| Formula | Space group | System | Theory | Result |
|---|---|---|---|---|
| SbSeI (antimony selenoiodide) | Pnma | arsenic-for-selenium substitution (As_Se), 1 in 8 | PBE+D3(BJ) | cell parameter a 8.663 angstrom; cell parameter along the b axis 4.087 angstrom; c lattice constant 10.38 angstrom; mean dopant–neighbour distance over the 3 closest atoms 2.738 angstrom; relative change in mean atomic volume -0.434 % |
| Hf2TiCN2 | P3m1 | zirconium-for-hafnium substitution (Zr_Hf) (site 3 of 4), 8.33% Zr | PBE | cell parameter a 3.180 angstrom; c lattice constant 15.49 angstrom; mean dopant–neighbour distance over the 6 closest atoms 2.298 angstrom; relative change in mean atomic volume 0.221 % |
| ZnSiO3 (zinc metasilicate) | R32 | cadmium-for-zinc substitution (Cd_Zn), 1 in 8 | PBEsol | cell parameter a 4.959 angstrom; c lattice constant 12.81 angstrom; mean dopant–neighbour distance over the 3 closest atoms 2.098 angstrom; relative change in mean atomic volume 2.019 % |
| TaNbC | Cm | phosphorus-for-carbon substitution (P_C) (site 2 of 2), 11.1% P | r2SCAN | cell parameter a 5.482 angstrom; cell parameter along the b axis 9.494 angstrom; c lattice constant 4.977 angstrom; mean dopant–neighbour distance over the 6 closest atoms 2.368 angstrom; relative change in mean atomic volume 3.272 % |
| W2MoGeSi5 | Fmm2 | - | LDA | cell parameter a 4.533 angstrom; cell parameter along the b axis 13.61 angstrom; c lattice constant 7.845 angstrom; D_calc 9.284 g/cm3; mean nearest-neighbour distance 2.583 angstrom; shortest interatomic distance 2.575 angstrom |
| InGaSeTe | P3m1 | - | PBE+D3(BJ) | cell parameter a 4.063 angstrom; c lattice constant 16.42 angstrom |
| ScGaN2 | P-4m2 | oxygen-for-nitrogen substitution (O_N), 6.25% O | PBEsol | cell parameter a 3.323 angstrom; c lattice constant 4.674 angstrom; mean dopant–neighbour distance over the 4 closest atoms 2.092 angstrom; relative change in mean atomic volume 0.774 % |
| CuAgAl2Se4 | I-4 | - | PBEsol | cell parameter a 5.716 angstrom; c lattice constant 11.10 angstrom |
| Zn2HfSnO6 | R3 | aluminum-for-zinc substitution (Al_Zn) (site 2 of 2), 1 in 8 | r2SCAN | cell parameter a 5.269 angstrom; c lattice constant 14.19 angstrom; mean dopant–neighbour distance over the 3 closest atoms 1.884 angstrom; relative change in mean atomic volume -0.197 % |
| In4GaAs5 | Cm | Cd substituting for In (site 4 of 4), 1 in 12 | r2SCAN | cell parameter a 7.374 angstrom; cell parameter along the b axis 4.262 angstrom; c lattice constant 17.54 angstrom; mean dopant–neighbour distance over the 4 closest atoms 2.624 angstrom; relative change in mean atomic volume -0.285 % |
| ZnInAlO4 | Imma | - | PBEsol | cell parameter a 5.916 angstrom; cell parameter along the b axis 6.119 angstrom; c lattice constant 8.589 angstrom |
| MnRh2O4 | I41/amd | Bi substituting for Mn, 1 in 4 | r2SCAN | cell parameter a 6.170 angstrom; c lattice constant 8.755 angstrom; mean dopant–neighbour distance over the 4 closest atoms 2.216 angstrom; relative change in mean atomic volume 4.120 % |
| ZrTaN2 | P-3m1 | - | PBEsol | cell parameter a 3.001 angstrom; c lattice constant 5.839 angstrom; D_calc 10.95 g/cm3; mean nearest-neighbour distance 2.235 angstrom; shortest interatomic distance 2.204 angstrom |
| ScIn2AlGa2N6 | Cm | carbon-for-nitrogen substitution (C_N) (next to 3 In and 1 Sc), 1 in 18 | r2SCAN | cell parameter a 12.27 angstrom; cell parameter along the b axis 3.310 angstrom; c lattice constant 7.998 angstrom; mean dopant–neighbour distance over the 4 closest atoms 2.147 angstrom; relative change in mean atomic volume 0.562 % |
| TaMo2ReS8 | Pmm2 | - | r²SCAN+rVV10 | cell parameter a 3.187 angstrom; cell parameter along the b axis 12.44 angstrom; c lattice constant 5.521 angstrom |
| GeSiN2O | P21 | sulfur-for-nitrogen substitution (S_N) (next to 2 Ge and 1 Si), 8.33% S | PBEsol | cell parameter a 5.371 angstrom; cell parameter along the b axis 5.013 angstrom; c lattice constant 5.603 angstrom; mean dopant–neighbour distance over the 3 closest atoms 2.295 angstrom; relative change in mean atomic volume 2.828 % |
| Co | Fm-3m | Cu substituting for Co, 1 in 27 | PBE | cell parameter a 3.520 angstrom; mean dopant–neighbour distance over the 12 closest atoms 2.514 angstrom; relative change in mean atomic volume 0.139 % |
| Pt5S2Se8 | P-3m1 | - | PBE+D3(BJ) | cell parameter a 3.731 angstrom; c lattice constant 23.92 angstrom |
| Mg2SnSiN4 | I-4 | gallium-for-tin substitution (Ga_Sn), 1 in 4 | PBE | cell parameter a 4.726 angstrom; c lattice constant 8.804 angstrom; mean dopant–neighbour distance over the 4 closest atoms 1.981 angstrom; relative change in mean atomic volume -1.464 % |
| Ti2AgCu | P4mm | zirconium-for-titanium substitution (Zr_Ti) (next to 2 Ag, 4 Cu and 8 Ti), 1 in 16 | PBEsol | cell parameter a 3.171 angstrom; c lattice constant 6.092 angstrom; mean dopant–neighbour distance over the 14 closest atoms 2.925 angstrom; relative change in mean atomic volume 1.310 % |
| Cd2MgS3 | P3m1 | arsenic-for-sulfur substitution (As_S) (next to 1 Cd and 3 Mg), 1 in 12 | PBEsol | cell parameter a 4.096 angstrom; c lattice constant 10.08 angstrom; mean dopant–neighbour distance over the 4 closest atoms 2.592 angstrom; relative change in mean atomic volume 1.547 % |
| Ga4TeSe3 | P3m1 | - | PBE+D3(BJ) | cell parameter a 3.864 angstrom; c lattice constant 16.00 angstrom |
| TiNbC2 | R-3m | P substituting for C, 1 in 14 | r2SCAN | cell parameter a 3.155 angstrom; c lattice constant 15.43 angstrom; mean dopant–neighbour distance over the 6 closest atoms 2.378 angstrom; relative change in mean atomic volume 3.349 % |
| Al4Te2SeS | Pm | under +0.5% of biaxial strain in the (100) plane (on the ordered crystal's own axes) | PBE | cell parameter a 6.127 angstrom; cell parameter along the b axis 3.997 angstrom; c lattice constant 9.571 angstrom |